DFT results

[HSE06+D3] Sr6Te2SeI6 in C2/m, no. 12: theoretical band gap = 3.7 eV
[HSE06+D3(BJ)] V2Te3 in C2/m, no. 12: theoretical band gap = 0.0 eV
[SG4] NbPb2 in Fddd, no. 70: theoretical band gap = 0.0 eV
[DFT-HSE06] V7WMo4Pd4 in I4mm, no. 107: theoretical band gap = 0.0 eV
[SCAN+rVV10] Ag2InSe2S in Cc, no. 9: theoretical band gap = 0.0 eV
[DFT-HSE06] Sc2C3N6 in C2/m, no. 12: theoretical band gap = 2.9 eV
[DFT (LDA)] TiNbNi2Zn2, (10-10) thin film, about 15 Å thick, with platinum in place of the outermost nickel: theoretical band gap = 0.0 eV
[rVV10] ZrTi2Sn2Se10 in C2/m: theoretical band gap = 0.0 eV
[DFT-HSE06] Pb2Sn2S3Te in P-1, (100) surface, 13.8 Å film (remark: doubtful: the cells may differ in a second way, such as a distortion that only some of them made, so their differences needn't come from the stated change): theoretical band gap = 1.3 eV
[mTASK] Mg4AgIn5 in P4/mmm, no. 123, (110) slab, film thickness 9.1 Å: theoretical band gap = 0.0 eV
[BEEF-vdW] RuInI6 in C2, sheet, 1 layer: theoretical band gap = 0.0 eV
[DFT (LDA)] SnSiGe2 in Imm2, no. 44, (110) slab, slab thickness 3.9 Å, H-passivated: theoretical band gap = 2.7 eV